DFT results

Si2Se (Cmcm)
functional: r2SCAN+D4
exfoliation energy: 15.1 meV/Å²
exfoliation energy without the dispersion term: 4.57 meV/Å²